Computed values

ordered Sn0.2Ge0.8Te (Cm)
functional: PET-OMat-S (machine-learned potential)
bulk modulus K: 30 GPa

PbBiSbO6 (P312)
functional: SCAN
mh* (harmonic average over directions): 0.667 m_0
E_mix (ref. PbSb2O6 and PbBi2O6, both P-31m): 6.544 meV per atom

cobalt palladium phosphide (CoPdP) (P4/nmm), (100) face, slab thickness = 5.3 Å
functional: r²SCAN+rVV10
surface energy σ: 2.11 J/m²

LiInF3 (P-1)
functional: EV93
mh* (harmonic average over directions): 1.551 m_0

HgSnBi2 (R-3m)
functional: r²SCAN+rVV10
electronic density of states near the Fermi level (within about 0.2 eV): 0.542 states/eV per atom
⟨vF⟩: 10.46 10⁵ m/s

Ba2Sr3Pd (Immm), (100) surface, 4.4 Å film
functional: DFT-r2SCAN
average distance from each atom to its closest neighbor: 3.423 angstrom
slab thickness between the outermost nuclei: 2.519 angstrom
minimum atomic pair distance r_min: 2.883 angstrom

MnNiS2O8 (P-3m1)
functional: TASK
highest spin moment of any atom: 4.700 μB

barium silver silicide (BaAgSi) (Immm), (100) face, slab thickness = 4.5 Å
functional: DFT-PBEsol
remark: doubtful
electronic density of states near the Fermi level (within about 0.2 eV): 0.561 states/eV per atom

NpCuPO (P4/nmm), (100) surface, 5.6 Å film
functional: DFT-PBEsol
surface energy σ: 1.66 J/m²

ZrPd2 (I4/mmm), neutral C interstitial, 27-atom cell, Zr-rich
functional: DFT-PBEsol
formation energy E_f: 1.05 eV

Y4BiAs2Se (P2/m), neutral As vacancy (site 1 of 2), 32-atom cell, from the pure elements
functional: DFT-HSE06
remark: doubtful: it includes the strain energy of another functional's geometry
formation energy E_f: 4.32 eV

rutile-type palladium(II) fluoride (001), slab thickness = 3.5 Å
functional: DFT-r2SCAN
ionization potential (IP): 5.69 eV

Ga4SeSTe4 (Cm)
functional: MVS
calculated VBM–CBM gap: 2.17 eV

Nb6Cr2Sn intermetallic (Imm2)
functional: DFT-PBEsol
electronic density of states near the Fermi level (within about 0.4 eV): 1.038 states/eV per atom
E_mix (ref. Nb8Sn and Cr8Sn, both I4/mmm): 28.09 meV per atom

Ti4Ta4W3 (C2/m)
functional: GAM
remark: doubtful: it includes the strain energy of another functional's geometry
formation energy per atom: 0.04 eV atom⁻¹

hafnium nitride (Hf3N) (P6322), neutral nitrogen monovacancy, 24-atom supercell, Hf-rich conditions
functional: DFT-HSE06
remark: doubtful: it includes the strain energy of another functional's geometry
formation energy E_f: 0.14 eV

ordered Mg0.5Zn0.5O (Pmm2)
functional: DFT-r2SCAN
unit-cell edge length a: 3.230 angstrom
unit-cell parameter b: 6.446 angstrom
lattice parameter c: 9.080 angstrom

scandium hafnium nitride (Sc2HfN3) (P-3m1), neutral carbon in an interstitial position, 24-atom cell, μi = μi(pure element)
functional: BLYP
remark: doubtful: it includes the strain energy of another functional's geometry
formation energy E_f: 5.72 eV

CsKCl2F2 (I4mm)
functional: DFT-HSE06
calculated width of the largest electronic gap close to EF: 4.541 eV
calculated E_LUMO − E_HOMO: 4.541 eV

Pd3In intermetallic (P63/mmc), (0001) face, slab thickness = 15.9 Å
functional: DFT-PBEsol
remark: doubtful
electronic density of states near the Fermi level (within about 0.2 eV): 0.823 states/eV per atom

Mg4Y3Cu2 intermetallic, thin film exposing the (001) face, roughly 8 angstroms thick, using the ordered phase's crystallographic axes, outermost yttrium atoms replaced by lanthanum
functional: DFT-PBEsol
remark: doubtful
electronic density of states near the Fermi level (within about 0.2 eV): 0.754 states/eV per atom

TaV2Si6 (C222)
functional: PET-OMAD-S (machine-learned potential)
remark: without LO-TO splitting
maximum zone-center phonon frequency (no LO-TO splitting): 431 cm⁻¹

zirconium gold arsenide (Zr4AuAs) (P4/mcc), (101) face, slab thickness = 4.2 Å
functional: DFT-HSE06
work function φ: 3.65 eV

CoSn (P63/mmc)
functional: DFT-HSE06
electronic density of states near the Fermi level (within about 0.2 eV): 0.395 states/eV per atom
⟨vF⟩: 6.470 10⁵ m/s

Ge2Si5 (C2/m)
functional: DFT-HSE06
V/N: 20.8 Å^3/atom

scandium arsenide (Sc3As2) (Pnma)
functional: HISS
electronic density of states near the Fermi level (within about 0.4 eV): 0.489 states/eV per atom

tin germanide (SnGe2) (C2/m), (001) face, 8.2 Å film with H-terminated surfaces
functional: WC
calculated VBM–CBM gap: 0.42 eV

La2Ru2Ga (C2/c)
functional: DFT-PBEsol
formation energy per atom: -0.37 eV atom⁻¹

WCr (P4/nmm)
functional: r²SCAN+rVV10
remark: doubtful: it includes the strain energy of another functional's geometry
formation energy per atom: 0.22 eV atom⁻¹

Tl2CrFCl3 (Immm)
functional: DFT-HSE06
calculated VBM–CBM gap: 1.52 eV

CsCuF3 (I4/mcm), neutral Cu vacancy, 30-atom cell
functional: mTASK
electronic density of states near the Fermi level (within about 0.4 eV): 0.295 states/eV per atom

Ta2Mo4RuIr intermetallic (Pmmm)
functional: DFT-HSE06
electronic density of states near the Fermi level (within about 0.4 eV): 0.755 states/eV per atom
GH: 119.5 GPa
isotropic Young's modulus in the Voigt–Reuss–Hill (VRH) scheme: 315.0 GPa
maximum phonon frequency at Γ (simulation cell): 280.9 cm⁻¹
Poisson's ratio (Voigt–Reuss–Hill average): 0.318
longitudinal sound speed in the polycrystalline material: 5.697 km/s